Calculated properties

K2Cu2AuI6 (C2/m) was studied in r2SCAN+rVV10, where its NN Cu–I separation equals 2.50 Å, its NN Au–I separation equals 2.77 Å and its NN K–I separation equals 3.46 Å. Within r2SCAN+U, Co3TiO8 (P63mc) is found to have a NN Co–O separation of 1.85 Å and a NN Ti–O separation of 1.91 Å.